MACE-MPA-0 (machine-learned potential) run on CuIn2Te4 (I-4, #82) finished: lowest zone-centre optic mode frequency (negative when imaginary) = 46.18 cm^-1
GW (G0W0@PBEsol) run on cubic perovskite PbTiO3 finished: calculated energy gap = 3.06 eV
HSEsol run on wurtzite AlN (P6_3mc, #186) finished: calculated energy gap = 5.51 eV; vs measured: band gap 6.1 eV
r2SCAN+D3(BJ) run on BaNaAgSnSe4 (C2, #5) finished: static dielectric constant ε0 = 11.6
HSE06 run on MoSe2, 2D sheet, in-plane uniaxial ε = +1%, ⊥ shortest lattice translation finished: calculated energy gap = 2.01 eV
GGA-PBEsol run on Ag3In3SnSb (Pmm2, #25), uniaxial strain ∥ [010]: -2.4% finished: volume = 22.9 Å³/atom
r²SCAN run on NaZn2Ge2 (I4/mmm, #139) finished: volume = 18.8 Å³/atom
PET-OMAD-S+D3(BJ) (machine-learned potential) run on InGa3Se3S (P3m1) finished: GH = 21.64 GPa, Hill Young's modulus EH = 54.69 GPa, elastic stiffness constant C11 = 90.66 GPa, elastic stiffness constant C12 = 31.20 GPa, elastic stiffness constant C13 = 16.29 GPa, elastic stiffness constant C33 = 54.17 GPa
SevenNet-0 (machine-learned potential) run on IrNi2Au (Pmmm, #47), under 3 GPa finished: volume = 13.3 Å³/atom
r²SCAN run on PbGeC2 (P-4m2, #115), uniaxial [110] strain of +2%, laterally clamped finished: E_strained − E_unstrained = 4.000 meV per atom, applied uniaxial stress (σ > 0 for tension) = 4.410 GPa
PBE0 run on ZrTi2O6 (C222, #21) finished: calculated energy gap = 6.02 eV
GGA-PBEsol run on Pb3ZrTi2O9 (Pm), -0.8% uniaxial strain along [001] finished: volume = 13.2 Å³/atom
PET-MAD-S 1.6 (machine-learned potential) run on Ni2AsBi (P-6m2, #187), +1.5% biaxial (0001) strain at constant perpendicular cell length finished: E_strained − E_unstrained = 5.652 meV per atom, mean biaxial stress (tension positive) = 3.511 GPa
GW (G0W0@PBE) run on SrO (P63/mmc), started as P63/mmc finished: calculated energy gap = 4.15 eV; vs measured: SrO (Fm-3m): band gap 5.7 eV
LDA run on Al2NP (R3m) finished: heat of formation = -0.79 eV per atom
vdW-DF-C09 run on FeMoPPb (Pm, #6) finished: heat of formation = 0.05 eV per atom